LAK predicts that IrPtGeSi (space group Pm) (-3% (001) biaxial strain) has a calculated Eg of 0.00 eV.
MACE-MPA-0 (machine-learned potential) predicts that SrPbHf2O6 (space group Pmm2) (+3% (001) biaxial strain) has an energy relative to the unstrained structure of 23.11 meV per atom and an average in-plane normal stress (+ tensile, − compressive) of 8.246 GPa.